Computed values

| Crystal | Symmetry | Theory | Result |
|---|---|---|---|
| Sr5Ir2Zn5 | C2/m | r²SCAN | shear modulus 18.7 GPa; Young's modulus 47.2 GPa; Poisson ratio 0.26; density 5.86 g/cm³; hydrostatic bulk modulus 32.6 GPa; universal anisotropy index 0.29 |
| monoclinic Ru$_{2}$Ir$_{3}$ | P2$_{1}$/m, monoclinic | r²SCAN | resistivity times mean free path along worst axis 6.52 ×10⁻¹⁶ Ω m² |
| Cs5AgBr4 | I4/mmm | r²SCAN+rVV10 | computed band gap 1.71 eV |
| tetragonal Ca$_{2}$Pt$_{4}$InSn$_{3}$ | P$\bar{4}$m2, tetragonal | r²SCAN | permittivity at 633 nm (ε1) -8.0; permittivity at 633 nm (ε2) 11 |
| orthorhombic TiNb$_{6}$Mo | Cmmm, orthorhombic | r²SCAN | field gradient Vzz (Ti) -0.85 ×10²¹ V/m²; field gradient's asymmetry (Ti) 0.70; quadrupole coupling size (Ti) 5.09 MHz; highest NQR line (Ti) 1.03 MHz; field gradient Vzz (Mo) 0.91 ×10²¹ V/m²; field gradient's asymmetry (Mo) 0.88 |
| C18H17BrO2S | P-1 | r²SCAN+rVV10 | formation energy -0.10 eV per atom |
| tetragonal ZrCuSiAs | P4/nmm, tetragonal | r²SCAN | quadrupole coupling size (Cu) 8.70 MHz; highest NQR line (Cu) 4.35 MHz; field gradient Vzz (Si) -5.38 ×10²¹ V/m²; field gradient's asymmetry (Si) 0.00; field gradient Vzz (As) 10.3 ×10²¹ V/m²; field gradient's asymmetry (As) 0.00 |
| ZrNbAg2Ge4 | P4mm | r²SCAN | permittivity at 633 nm (ε1) 2.0; permittivity at 633 nm (ε2) 31 |